{"compound": "AcZnPuO6", "space_group": "P312", "method": "r2SCAN+U", "electric field gradient Vzz at Zn [×10²¹ V/m²]": 1.01, "quadrupole asymmetry parameter for zinc": 0.00, "magnitude of CQ(Zn) [MHz]": 2.98, "max. NQR freq. (Zn) [MHz]": 0.895, "electric field gradient Vzz at Ac [×10²¹ V/m²]": -25.5, "quadrupole asymmetry parameter for actinium": 0.00}
{"compound": "BaRu2Al9", "space_group": "P6/mmm", "method": "DFT (r2SCAN)", "electric field gradient Vzz at Ba [×10²¹ V/m²]": -2.40, "quadrupole asymmetry parameter for barium": 0.00, "magnitude of CQ(Ba) [MHz]": 13.7, "max. NQR freq. (Ba) [MHz]": 6.84, "electric field gradient Vzz at Ru [×10²¹ V/m²]": 1.96, "quadrupole asymmetry parameter for ruthenium": 0.00}
{"compound": "CoAlGe", "space_group": "Pnma, #62", "method": "DFT (r2SCAN)", "electric field gradient Vzz at Co [×10²¹ V/m²]": 3.46, "quadrupole asymmetry parameter for cobalt": 0.91, "magnitude of CQ(Co) [MHz]": 35.1, "max. NQR freq. (Co) [MHz]": 6.85, "electric field gradient Vzz at Al [×10²¹ V/m²]": 3.34, "quadrupole asymmetry parameter for aluminum": 0.87}
{"compound": "Sr2Ag4Sn3Bi", "space_group": "P-4m2", "method": "DFT (r2SCAN)", "electric field gradient Vzz at Sr [×10²¹ V/m²]": 1.90, "quadrupole asymmetry parameter for strontium": 0.30, "magnitude of CQ(Sr) [MHz]": 14.0, "max. NQR freq. (Sr) [MHz]": 2.31, "electric field gradient Vzz at Bi [×10²¹ V/m²]": -36.2, "quadrupole asymmetry parameter for bismuth": 0.00}
{"compound": "FeGeMoO6", "space_group": "P42nm, #102", "method": "r2SCAN+U", "electric field gradient Vzz at Fe [×10²¹ V/m²]": -3.33, "quadrupole asymmetry parameter for iron": 0.62, "electric field gradient Vzz at Ge [×10²¹ V/m²]": 2.61, "quadrupole asymmetry parameter for germanium": 0.75, "magnitude of CQ(Ge) [MHz]": 12.4, "max. NQR freq. (Ge) [MHz]": 1.96}
{"compound": "AgMgCo2F8", "space_group": "Amm2, #38", "method": "r2SCAN+U", "electric field gradient Vzz at Co [×10²¹ V/m²]": 8.20, "quadrupole asymmetry parameter for cobalt": 0.68, "magnitude of CQ(Co) [MHz]": 83.3, "max. NQR freq. (Co) [MHz]": 17.0}
{"compound": "LaPt2GeSi", "space_group": "P4/nmm", "method": "DFT (r2SCAN)", "electric field gradient Vzz at La [×10²¹ V/m²]": 5.84, "quadrupole asymmetry parameter for lanthanum": 0.00, "magnitude of CQ(La) [MHz]": 29.1, "max. NQR freq. (La) [MHz]": 6.24, "electric field gradient Vzz at Ge [×10²¹ V/m²]": -8.08, "quadrupole asymmetry parameter for germanium": 0.00}
{"compound": "La2NiRh4P3", "space_group": "P-4m2, #115", "method": "DFT (r2SCAN)", "electric field gradient Vzz at La [×10²¹ V/m²]": -0.51, "quadrupole asymmetry parameter for lanthanum": 0.66, "magnitude of CQ(La) [MHz]": 2.52, "max. NQR freq. (La) [MHz]": 0.516, "electric field gradient Vzz at Ni [×10²¹ V/m²]": 1.79, "quadrupole asymmetry parameter for nickel": 0.00}